- cubic Sc2O3, Ca_i diffusion, path: the lowest for long-range travel, charge +2: HSE (remark: not checked against measurements) ΔP_min, lowest principal value of the transition-state elastic dipole tensor less the orientational average of the ground-state one (P > 0 for expansion) -4.6 eV, second-largest eigenvalue of the migration dipole tensor P_sad − ⟨Pgs⟩, ground state averaged over its orientations, positive sign for dilation 6.7 eV, max. principal value of the migration dipole tensor, transition state minus orientational average of the ground state (> 0 for expansion) 17.1 eV